With r2SCAN, we obtain for a Ga atom (bonded to 4 O; 3.56 Å from the defect) at interstitial H (charge +1; as a hydroxyl; nearest metals In at 2.6 Å, In at 2.6 Å, In at 3.0 Å, Ga at 3.0 Å and Zn at 3.3 Å) in low-density amorphous InGaZnO4 (4.75 g/cm³) (remark: such values missed their lab check; a learned potential made the glass; the sign means little, as η is near 1) a quadrupole coupling C_Q of ⁷¹Ga of 15.2 MHz and a field-gradient asymmetry η of 0.98.